{"formula": "Fr2Ga2Sb2O", "sg": "C2/m, monoclinic", "xc": "PET-MAD-S 1.6 (machine-learned potential)", "mean atomic volume [Å3/atom]": 32.2}